Computed values

According to DFT-LDA, Hf2SSe3 (Pm) (remark: doubtful: it includes the strain energy of another functional's geometry) has a formation energy of -1.41 eV/atom.
According to DFT (PBEsol), the (001) surface of CoPtAl2 (P21) (4.7 Å film) has a density of states within about 0.2 eV of the Fermi level of 0.772 states/eV per atom, a spin polarisation near the Fermi level of -25.86 % and a largest spin moment on one atom of 0.827 μB.
According to DFT (PBEsol), orthorhombic perovskite SrHfO3(100) (Pnma, No. 62) (5.8 Å film) has an ionization energy of 4.97 eV.
According to DFT (PBEsol), PtPdNi2Ge4 (Pm, No. 6) has a formation energy of -0.44 eV/atom.
According to DFT (PBE), Ir2PtPd2Ni3Si4 (Pm, No. 6) has a volume of 13.3 Å³/atom.
According to r2SCAN meta-GGA, Rb3Cr2Cl9 (P6_3/mmc, No. 194) has a largest spin moment on one atom of 2.648 μB.
According to DFT (PBEsol), a neutral Pb-on-Se antisite in Pb3HgSeTe3 (Amm2) (32-atom cell, from the pure elements) has a formation energy of 1.52 eV.
At the r2SCAN meta-GGA level, a (001) slab of NiSi (about 9 Å thick, with Fe for the outermost Ni) (remark: doubtful) shows a work function of 4.67 eV.